Simulation summary

Q: What does optB88-vdW//r2SCAN+rVV10 give for the reaction pyridine → C5H4N* + H* (by C-H scission, on the surface's metal atoms) on bare TiN(100) (1.16 nm² cell) (remark: r2SCAN+rVV10 missed its lab check on barriers; its electronic state is in doubt)?
A: The energy barrier with respect to the adsorbed state is 1.15 eV and the transition-state energy referenced to the reactants at infinite separation is 0.08 eV.

Q: What does r2SCAN+rVV10 give for the ligand transfer F* + SiCl4 → Cl* + SiFCl3, which hands Cl to a top Hf atom (originally bonded to 5 F and 1 O) on amorphous HfO₂ with 6.7 F/nm² (A = 1.19 nm² per surface cell) (remark: this method missed its lab check on barriers; one patch of a glass that a learned potential made; the surface is metastable, as it has a lower form)?
A: The reaction barrier with respect to the adsorbed reactant is 0.79 eV, the energy of the TS referenced to the separated reactants is 0.13 eV, the reverse barrier from the adsorbed products is 0.76 eV and the overall barrier including desorption (largest rise from any state to a later one) is 0.79 eV.

Task: estimate the HSE06-D3(BJ)//r2SCAN+rVV10 result for the reaction MoO2Cl2 → MoO2Cl* + Cl* (dissociative adsorption) on unpassivated InP(110) surface (lateral cell area of 1.47 nm²) (remark: r2SCAN+rVV10 missed its lab check on barriers).
Answer: activation energy with respect to the adsorbed reactant 0.06 eV, apparent barrier referenced to separated reactants -1.70 eV and reverse barrier 0.46 eV

Task: estimate the RPBE//r2SCAN+rVV10 result for the etch step (*Ge)2(*GeH)GeH + HF(g) + NH3(g) → (*Ge)2(*GeH)GeF + H2(g) + NH3(g) (HF replacing H, with NH3 as the proton's relay) on Ge(100)-(2×1), with one H on each dimer atom (1.28 nm² cell) (remark: r2SCAN+rVV10 missed its lab check on barriers).
Answer: reaction barrier measured from the adsorbed initial state 1.09 eV, ΔE‡ measured from the separated reactants 0.92 eV and reverse barrier from the adsorbed products 1.12 eV

Task: estimate the optB88-vdW//r2SCAN+rVV10 result for the reaction C4H10N* → C4H8 + NH2* at a full inhibitor layer of butylamine (bound by BuNH2 → C4H10N* + ½ H2; 6.1 per nm²) on bare W(110) (1.48 nm² cell) (remark: r2SCAN+rVV10 missed its lab check on layers' densities and losses).
Answer: activation energy 1.99 eV, maximum barrier from a local minimum on the reaction path 1.93 eV, reaction energy to the adsorbed products 1.86 eV, ΔEr (gaseous product desorbed) 1.90 eV and desorption energy of the gaseous by-product 0.04 eV

Task: estimate the ωB97M-V//r2SCAN+rVV10 result for the etch step (*Si)GeH3 + HCl(g) → *SiH + GeH3Cl(g) (HCl breaking the last Ge-Si back bond) on Si(111) with one H on each top Si atom (A = 1.15 nm² per surface cell) (remark: r2SCAN+rVV10 missed its lab check on barriers).
Answer: reaction barrier with respect to the adsorbed reactant 1.76 eV, energy of the TS referenced to the separated reactants 1.61 eV, reverse barrier from the adsorbed products 1.99 eV and overall barrier including desorption (largest rise from any state to a later one) 1.76 eV

Task: estimate the HSE06-D3(BJ)//r2SCAN+rVV10 result for the etch step (*O)3Si(OCH3) + HF(g) + H2O(g) → (*O)2SiF(OCH3) + *OH + H2O(g) (HF breaking the Si-O back bond, with H2O as the proton's relay) on hydroxylated (101) face of α-cristobalite (SiO₂) bearing 4.9 Q³ silanols per nm² (1.63 nm² slab model) (remark: r2SCAN+rVV10 missed its lab check on barriers).
Answer: reaction barrier measured from the adsorbed initial state 1.27 eV and ΔE‡ measured from the separated reactants -0.10 eV

Task: estimate the rev-vdW-DF2//r2SCAN+rVV10 result for the ligand transfer F* + TiCl4 → Cl* + TiFCl3, which hands Cl to a top Zr atom (originally bonded to 5 F and 3 O) on F-terminated m-ZrO₂(-111) (18.0 F nm⁻²) (A = 1.33 nm² per surface cell) (remark: r2SCAN+rVV10 missed its lab check on barriers; a higher saddle may lie on the way; a lower path may exist; the starting site has a lower form; the surface is metastable, as it has a lower form).
Answer: reaction barrier with respect to the adsorbed reactant 0.61 eV, energy of the TS referenced to the separated reactants 0.10 eV and reverse barrier from the adsorbed products 0.28 eV

Task: estimate the r2SCAN+rVV10 result for the reaction SiH2Cl2(g) → SiH2Cl* + Cl* (dissociative adsorption) at two bonded surface atoms (bare Ge and bare Ge) on otherwise H-passivated Si(110) surface (lateral cell area of 1.25 nm²) (remark: this method missed its lab check on barriers).
Answer: activation energy with respect to the adsorbed reactant 0.37 eV, apparent barrier referenced to separated reactants -0.01 eV, reverse barrier 1.62 eV and maximum uphill energy along the reaction pathway, from any state to any later one 0.37 eV

Q: What does optB88-vdW//r2SCAN+rVV10 give for the reaction Mo(CO)6 → Mo(CO)5* + CO on a-Si₃N₄ slab terminated by NH₂ (4.3 nm⁻²) and NH (4.3 nm⁻²) (slab cell with a surface area of 1.16 nm²) (remark: r2SCAN+rVV10 missed its lab check on barriers; its edge-sharing tetrahedra may be unusually reactive; one patch of a glass that a learned potential made; the slab has a lower form)?
A: The energy barrier with respect to the adsorbed state is 1.05 eV and the transition-state energy referenced to the reactants at infinite separation is 0.43 eV.

Q: What does r2SCAN+rVV10 give for the reaction aniline → C6H6N* + H* (by C-H scission) on bare Pt(111) (1.07 nm² cell) (remark: this method missed its lab check on barriers; its electronic state is in doubt)?
A: The energy barrier with respect to the adsorbed state is 1.48 eV and the transition-state energy referenced to the reactants at infinite separation is -1.19 eV.

Task: estimate the HSE06-D3(BJ)//r2SCAN+rVV10 result for the reaction N (adatom) + P (top layer) → N (top layer) + P (adatom) (an adatom's exchange into the top layer) on clean GaP(110) (1.25 nm² cell) (remark: not checked against measurements).
Answer: energy barrier measured from an intermediate 1.45 eV and reverse activation energy from an intermediate 1.05 eV

Task: estimate the r2SCAN+rVV10 result for the etch step (*Cl)2(*N)AlCl → the surface without it + AlCl3(g) (AlCl3 leaving; once the site has reacted with 3 Cl2) on clean AlN(10-10) slab (A = 0.93 nm² per surface cell) (remark: not checked against measurements; no saddle was found).
Answer: activation barrier 2.60 eV

Q: What does r2SCAN+rVV10 give for the etch step CCl4(g) → CCl3 (on 2 Pd) + Cl (on 3 Pd), where the CCl3 is held only through its Cl, with no bond from its C to the surface (CCl4 breaking its C-Cl bond) on clean (111) surface of palladium (A = 1.05 nm² per surface cell) (remark: not checked against measurements; a barrierless path may exist; r2SCAN+rVV10's magnetism here may be an artefact)?
A: The reaction barrier with respect to the adsorbed reactant is 0.12 eV, the energy of the TS referenced to the separated reactants is -0.91 eV and the effective activation energy Ea,eff (largest uphill climb from any state to a later one) is 0.12 eV.

Task: estimate the r2SCAN+rVV10 result for the reaction RuO4 → RuO3(H)* + O(H)* (in which its Ru-O bond parts, with what it took from the surface in brackets) on hydrogen-terminated 4H-SiC(0001) surface with one H bonded to each topmost Si (slab cell with a surface area of 0.98 nm²) (remark: this method missed its lab check on barriers; on the hexagonally stacked one of this polytype's two terraces).
Answer: energy barrier with respect to the adsorbed state 0.50 eV, transition-state energy referenced to the reactants at infinite separation 0.22 eV and maximum barrier from a local minimum on the reaction path 1.80 eV

Task: estimate the ωB97M-V//r2SCAN+rVV10 result for the reaction C5H7O2* + H2 → Hacac + H* at a full inhibitor layer of acetylacetone (enol) (bound by Hacac + OH* → C5H7O2* + H2O; 3.1 per nm²) on amorphous Ta₂O₅ with 4.7 OH per 100 Å² of surface (slab cell with a surface area of 1.27 nm²) (remark: r2SCAN+rVV10 missed its lab check on layers' densities and losses; one patch of a glass that a learned potential made; the slab has a lower form).
Answer: energy barrier with respect to the adsorbed state 1.32 eV, transition-state energy referenced to the reactants at infinite separation 1.20 eV, energy of the adsorbed products relative to the separated reactants 1.12 eV, reaction energy from the separated reactants to the separated products 2.27 eV and desorption energy of the gaseous by-product 1.15 eV

Q: What does optB88-vdW//r2SCAN+rVV10 give for the reaction RuCpEt(CO)2 → Ru(C5H5)(CO)2* + Et* (RuCpEt(CO)2 = dicarbonyl(cyclopentadienyl)(ethyl)ruthenium) on amorphous WO₃ with an OH density of 4.1 nm⁻², as a model of native W oxide (slab cell with a surface area of 1.46 nm²) (remark: r2SCAN+rVV10 missed its lab check on barriers; from a constrained structure, not a true saddle; one patch of a glass that a learned potential made)?
A: The energy barrier with respect to the adsorbed state is 0.81 eV and the transition-state energy referenced to the reactants at infinite separation is -0.12 eV.

Q: What does HSE06-D3(BJ)//r2SCAN+rVV10 give for the etch step *Al + *OH + HF(g) + NH3(g) → *Al-F + H2O(g) + NH3(g) (HF turning OH into H2O, with NH3 as the proton's relay) on amorphous Al₂O₃ slab with an areal density of 7.2 OH per nm² (A = 1.11 nm² per surface cell) (remark: not checked against measurements; a barrierless path may exist; one patch of a glass that a learned potential made; the surface is metastable, as it has a lower form)?
A: The reaction barrier with respect to the adsorbed reactant is 0.36 eV, the energy of the TS referenced to the separated reactants is -1.25 eV, the reverse barrier from the adsorbed products is 0.43 eV and the overall barrier including desorption (largest rise from any state to a later one) is 1.06 eV.

Task: estimate the RPBE//r2SCAN+rVV10 result for the reaction MoO2Cl2 → MoO2Cl* + Cl* on bare tetragonal W2N(001), of the β-Mo2N type (slab cell with a surface area of 1.46 nm²) (remark: r2SCAN+rVV10 missed its lab check on barriers; a lower path may exist; its electronic state is in doubt; the slab has a lower form).
Answer: energy barrier with respect to the adsorbed state 0.45 eV and transition-state energy referenced to the reactants at infinite separation -3.75 eV

Task: estimate the optB88-vdW//r2SCAN+rVV10 result for the reaction FC6H4NH2 → C6H5FN* + H* (by C-H scission) on bare Cu(111) (0.88 nm² cell) (remark: r2SCAN+rVV10 missed its lab check on barriers).
Answer: energy barrier with respect to the adsorbed state 1.61 eV and transition-state energy referenced to the reactants at infinite separation 0.62 eV

Q: What does rev-vdW-DF2//r2SCAN+rVV10 give for the reaction MoF6 → MoF5* + F* on OH-terminated wz-CoO(0001), 5.7 bridge-bonded OH per nm², a model for cobalt's native oxide (slab cell with a surface area of 1.40 nm²) (remark: r2SCAN+rVV10 missed its lab check on barriers; a higher saddle may lie on the way; a lower path may exist; includes a rearrangement of the surface; other bonds change too; the saddle may be that of another motion; this method nearly closes the oxide's gap)?
A: The energy barrier with respect to the adsorbed state is 0.26 eV.

Task: estimate the optB88-vdW//r2SCAN+rVV10 result for the reaction [C2H5O]* + Hf(NMe2)4 → NMe2* + [C2H5O]Hf(NMe2)3 (Hf(NMe2)4 = tetrakis(dimethylamido)hafnium) at a full inhibitor layer of ethanol (bound by EtOH + OH* → C2H5O* + H2O; 3.4 per nm²), less one molecule per cell, on amorphous MoO3 with 4.1 OH per nm² (a model of molybdenum's native oxide) (1.46 nm² cell) (remark: not checked against measurements; a higher saddle may lie on the way; a structure isn't fully relaxed; from a constrained structure, not a true saddle; one patch of a glass that a learned potential made).
Answer: energy barrier with respect to the adsorbed state 0.42 eV

Q: What does r2SCAN+rVV10 give for the etch step *Al + *H → AlH(g) (the Al is an adatom, and takes H from the terrace) on Al(111) at a terrace loading of 0.9 H/nm² (A = 1.10 nm² per surface cell) (remark: not checked against measurements; the saddle may be that of another motion)?
A: The activation barrier is 0.13 eV, the reverse barrier from the adsorbed products is 0.47 eV and the overall barrier including desorption (largest rise from any state to a later one) is 2.25 eV.

Q: What does RPBE//r2SCAN+rVV10 give for the etch step *MoBr2 + *Br → MoBr3(g) (the Mo is an adatom, and takes Br from the terrace) on Mo(110) with 3.6 Br per nm² on its terrace (1.12 nm² cell) (remark: not checked against measurements; a higher saddle may lie on the way; a lower path may exist; other bonds change too)?
A: The activation barrier is 0.95 eV and the reverse barrier from the adsorbed products is 0.34 eV.

Task: estimate the rev-vdW-DF2//r2SCAN+rVV10 result for the reaction C6H6N* + H2O → aniline + OH* at a full inhibitor layer of aniline (bound by aniline + OH* → C6H6N* + H2O; 2.7 per nm²) on amorphous TiO2 with 4.1 OH per nm² (1.46 nm² cell) (remark: r2SCAN+rVV10 missed its lab check on layers' densities and losses; a lower path may exist; one patch of a glass that a learned potential made).
Answer: energy barrier with respect to the adsorbed state 0.49 eV and transition-state energy referenced to the reactants at infinite separation -0.08 eV

Q: What does RPBE//r2SCAN+rVV10 give for the reaction SiMe3(NMe2) → SiMe3* + NMe2* (SiMe3(NMe2) = (dimethylamino)trimethylsilane) on clean iridium (111) surface (slab cell with a surface area of 1.02 nm²) (remark: r2SCAN+rVV10 missed its lab check on barriers; a structure isn't fully relaxed)?
A: The energy barrier with respect to the adsorbed state is 1.34 eV and the transition-state energy referenced to the reactants at infinite separation is 2.01 eV.

Task: estimate the r2SCAN+rVV10 result for the reaction O-H* + InMe3 → O-InMe2* + CH4 (first ligand exchange) on hydroxylated bixbyite In₂O₃(111) with 3.4 bridging OH/nm² (lateral cell area of 1.78 nm²) (remark: this method missed its lab check on barriers).
Answer: activation energy with respect to the adsorbed reactant 0.78 eV, apparent barrier referenced to separated reactants -0.79 eV, reverse activation energy from an intermediate 1.34 eV and overall energy barrier including desorption (largest rise from any state to a later one) 0.79 eV

Task: estimate the r2SCAN+rVV10 result for the reaction F* + BF2* → BF3 (ligand's removal by a reducing agent's fragment; following BF3 → BF2* + F*; the grafted B is bonded to one Ru of the surface) on bare Ru(0001) (1.01 nm² cell) (remark: not checked against measurements).
Answer: activation barrier 0.23 eV, reverse barrier from the adsorbed products 0.64 eV and overall energy barrier including desorption (largest rise from any state to a later one) 0.37 eV